Computed values

Crystal & Theory & Base-10 logarithm of the limiting high-pressure rate constant k$_{∞}$ in cm³ molecule⁻¹ s⁻¹ at 100 °C & Base-10 logarithm of the limiting high-pressure rate constant k$_{∞}$ in cm³ molecule⁻¹ s⁻¹ at 200 °C & Base-10 logarithm of the limiting high-pressure rate constant k$_{∞}$ in cm³ molecule⁻¹ s⁻¹ at 300 °C & Base-10 logarithm of the limiting high-pressure rate constant k$_{∞}$ in cm³ molecule⁻¹ s⁻¹ at 400 °C \\
\hline
BCl$_{3}$ + GeH$_{3}$ → BCl$_{2}$ + GeH$_{3}$Cl (abstraction, gas phase) & transition-state theory with Eckart tunneling on PBE0-D3(BJ)//ωB97X-D3(BJ) & -24.5 & -22.1 & -20.5 & -19.4 \\